Computed values

Crystal, Space group, System, Functional, Result
Ba4Sc3O10, "I4/mmm, no. 139", -, r²SCAN, magnetic moment 0.2 μ_B/atom
Sr2InWO6 (0 1 1), "P21/c, no. 14", "top layer half a plane of In, then O", r2SCAN+U, average surface energy 0.43 J/m^2; empty surface state depth below E_C 0.34 eV; mean tensile surface stress averaged over in-plane directions 1.0 N/m